* magnesium orthosilicate [P-3m1, No. 164], F on the O site, site 6i at 0.19 0.81 0.22: HSE transition level above valence band (+1/-1) 5.19 eV, transition level below conduction band (+1/-1) 1.48 eV
* tetragonal indium sulfide, P on the S site, site 16h at 0 0.02 0.41: HSE transition level above valence band (+1/0) 0.29 eV, transition level below conduction band (+1/0) 1.57 eV, transition level above valence band (0/-1) 0.53 eV, transition level below conduction band (0/-1) 1.34 eV
* MgCd2ZnO4 [Imma, No. 74], In on the Cd site, site 4a at 0 0 0: HSE (remark: further charges may be stable) transition level above valence band (+1/0) 1.92 eV, transition level below conduction band (+1/0) 0.00 eV
* beta-tin selenide, Nd on the Sn site: HSE (remark: By its imaginary polar vibration the perfect crystal would distort at 0 K, and these numbers are for the undistorted form; 4f levels left out) transition level above valence band (+1/0) 0.48 eV, transition level below conduction band (+1/0) 0.00 eV
* zinc-blende InAs [F-43m], Hf on In's site: DD-RSH-CAM (remark: further charges may be stable) transition level above valence band (+1/0) 0.47 eV, transition level below conduction band (+1/0) 0.00 eV
* MgSe2O5 [Pbcn], V on Mg's site: HSE transition level above valence band (+2/+1) 0.39 eV, transition level below conduction band (+2/+1) 4.00 eV, transition level above valence band (+1/0) 2.65 eV, transition level below conduction band (+1/0) 1.74 eV, transition level above valence band (0/-2) 3.58 eV, transition level below conduction band (0/-2) 0.82 eV
* orthorhombic indium vanadate, Sn on the In site: r2SCAN with HSE06 band edges transition level above valence band (+1/0) 3.81 eV, transition level below conduction band (+1/0) 0.90 eV, transition level above valence band (0/-1) 3.91 eV, transition level below conduction band (0/-1) 0.80 eV
* hafnium oxide [Pca21, No. 29], Y on the Hf site: PBE0 (remark: the host may rearrange around Y_Hf(+1)) transition level above valence band (+1/0) 0.83 eV